[r²SCAN+rVV10 with HSE06 band edges] C2/m Al2O3(100)/F-43m GaAs(110) heterointerface, coincidence cell 2: valence offset (film less substrate) = -2.32 eV, conduction offset (film less substrate) = 3.01 eV [experiment: the interface of GaAs with Al2O3: valence band offset 3.67 eV (GaAs's edge is the higher, film, HR-XPS core-level), conduction band offset 2.09 eV (Al2O3's edge is the higher, (100) face, ALD film on S-passivated n-GaAs, XPS and energy loss)]